DFT results

compound	symmetry	theory	bulk modulus B [GPa]
Cu3HfTe4	P-43m	r2SCAN+rVV10	37
LaYNi2Ge4	Amm2	DFT-r2SCAN	105
Ca(SCN)2·4H2O	P3221	r2SCAN+rVV10	24
Ba2HoRuO6	Fm-3m	DFT-r2SCAN	153